## Ti4As3 [I-43d, #220], neutral vacancy on the Ti sublattice, 28 atoms per supercell
rSCAN results
density of electronic states g(E) within roughly 0.4 eV on either side of the Fermi level: 0.726 states/eV per atom

## ThIr2Ge2 [P4/nmm, #129]
vdW-DF2 results
density of electronic states g(E) within roughly 0.4 eV on either side of the Fermi level: 0.522 states/eV per atom

## SrZn2InGa [I4mm, #107], neutral Zn antisite on the Sr site, 25 atoms per supercell
r2SCAN meta-GGA results
density of electronic states g(E) within roughly 0.4 eV on either side of the Fermi level: 0.339 states/eV per atom

## CaCuSn [P31m, #157], neutral Ca interstitial, 27 atoms per supercell
rVV10 results
density of electronic states g(E) within roughly 0.4 eV on either side of the Fermi level: 0.463 states/eV per atom

## Cu2Te [C2/m, #12], Te-site Bi, sublattice concentration 1/8
HSE06+D3(BJ) results
density of electronic states g(E) within roughly 0.4 eV on either side of the Fermi level: 0.182 states/eV per atom

## IrPd5 [P-6m2, #187], Pd-site Pt (site 2 of 3), sublattice concentration 1/45
HSE06 hybrid DFT results
density of electronic states g(E) within roughly 0.4 eV on either side of the Fermi level: 1.272 states/eV per atom

## Ti2MnPt2CuAl2 [P-4m2, #115], Al-site Ge, sublattice concentration 1/8
vdW-DF3-opt1 results
density of electronic states g(E) within roughly 0.4 eV on either side of the Fermi level: 0.637 states/eV per atom

## VPd3 [Pm-3m, #221], vanadium-site Mn, sublattice concentration 1/8
mBEEF results
density of electronic states g(E) within roughly 0.4 eV on either side of the Fermi level: 0.876 states/eV per atom
spin polarization near EF: 42.61 %
total magnetic moment per cell: 15.12 Bohr magnetons
largest single-site spin moment (m_max): 4.279 Bohr magnetons

## MgNi6Ga8 [R-3, #148], neutral Ni antisite on the Ga site (11-fold site), 30 atoms per supercell
HSE06 hybrid DFT results
density of electronic states g(E) within roughly 0.4 eV on either side of the Fermi level: 0.307 states/eV per atom

## Rh5Sn3 [Cmmm]
MS-B86bl results
density of electronic states g(E) within roughly 0.4 eV on either side of the Fermi level: 0.473 states/eV per atom

## Cr5S8 [C2/m, #12]
DFT-LDA results
remark: not the ground state
density of electronic states g(E) within roughly 0.4 eV on either side of the Fermi level: 0.432 states/eV per atom
spin polarization near EF: 90.84 %
largest single-site spin moment (m_max): 3.250 Bohr magnetons

## NbAgGa2 [P4/mmm, #123], Ga-site Ge, sublattice concentration 1/16
HSE06 hybrid DFT results
density of electronic states g(E) within roughly 0.4 eV on either side of the Fermi level: 0.223 states/eV per atom